## Sr2Ca2SiGe3N4 [Pm]
DFT (LDA) results
remark: doubtful: it includes the strain energy of another functional's geometry
energy relative to the composition-weighted average of SrCaGe₂N₂ and SrCaSi₂N₂ in their P21/m forms: 1.989 meV per atom